compound; symmetry; case; functional; remark; result
TaWS2Te2; -; sheet; DFT-LDA; -; D(E) averaged from about 0.2 eV below to about 0.2 eV above EF 0.656 states/eV per atom
ZrWS4; P-6m2; +2% biaxial strain in the (0001) plane, other dimensions held; r²SCAN; doubtful: the average over energy may be far from the value at the Fermi level itself, and can even change the other way; D(E) averaged from about 0.2 eV below to about 0.2 eV above EF 0.177 states/eV per atom
Sr2RhO2S2; Imm2; -; GGA-PBE; -; "D(E) averaged from about 0.2 eV below to about 0.2 eV above EF 0.457 states/eV per atom; spin polarisation of the electronic states near the Fermi level -52.22 %; largest on-site spin moment 0.451 Bohr magnetons"
Ag3CuCo2Sn2; Amm2; -; DFT-LDA; -; "D(E) averaged from about 0.2 eV below to about 0.2 eV above EF 0.853 states/eV per atom; spin polarisation of the electronic states near the Fermi level -48.87 %; largest on-site spin moment 0.978 Bohr magnetons"
SnSi3C2Ge2; Cm; +2% axial strain in the [001] direction; GGA-PBE; -; D(E) averaged from about 0.2 eV below to about 0.2 eV above EF 0.116 states/eV per atom
MoReSe4; -; nanosheet, -0.5% in-plane biaxial strain; WC; -; D(E) averaged from about 0.2 eV below to about 0.2 eV above EF 0.395 states/eV per atom
Co3NiC2; Pm; -2.4% biaxial strain parallel to (001); GGA-PBEsol; -; "D(E) averaged from about 0.2 eV below to about 0.2 eV above EF 0.626 states/eV per atom; mean in-plane stress σ∥ (positive = tensile) -8.424 GPa"
NbMoS3Se; -; nanosheet; GGA-PBEsol; -; D(E) averaged from about 0.2 eV below to about 0.2 eV above EF 0.580 states/eV per atom
Ni2GeSi; P4/mmm; -; LAK; -; "D(E) averaged from about 0.2 eV below to about 0.2 eV above EF 0.549 states/eV per atom; mean Fermi speed 4.986 10⁵ m/s"
ZrTiN2; P4/mmm; -; r²SCAN; -; "D(E) averaged from about 0.2 eV below to about 0.2 eV above EF 0.412 states/eV per atom; mean Fermi speed 7.396 10⁵ m/s; G_VRH 170.9 GPa; E_VRH 423.8 GPa; c11 493.0 GPa; c12 190.2 GPa"
L12 Pt3Sn; -; -; GGA-PBEsol; -; "D(E) averaged from about 0.2 eV below to about 0.2 eV above EF 0.298 states/eV per atom; mean Fermi speed 3.082 10⁵ m/s"
rock-salt lanthanum phosphide; Fm-3m; -; MS2; doubtful; D(E) averaged from about 0.2 eV below to about 0.2 eV above EF 0.046 states/eV per atom
L11 NiCu; -; -; DFT-LDA; doubtful; D(E) averaged from about 0.2 eV below to about 0.2 eV above EF 0.797 states/eV per atom
Ti2MoNbRu4; Pmmm; -3.6% biaxial strain in the (100) plane, other dimensions held; GGA-PBE; -; "D(E) averaged from about 0.2 eV below to about 0.2 eV above EF 0.787 states/eV per atom; strain energy Es 71.24 meV atom⁻¹; mean in-plane stress σ∥ (positive = tensile) -22.92 GPa"
Pb2ZnTe3; I4/mmm; at a pressure of 2 GPa; r²SCAN; doubtful; D(E) averaged from about 0.2 eV below to about 0.2 eV above EF 0.064 states/eV per atom
CaAg; Cmcm; +1% biaxial strain in the (001) plane, other dimensions held; PBE+D3; -; "D(E) averaged from about 0.2 eV below to about 0.2 eV above EF 0.587 states/eV per atom; mean Fermi speed 5.570 10⁵ m/s"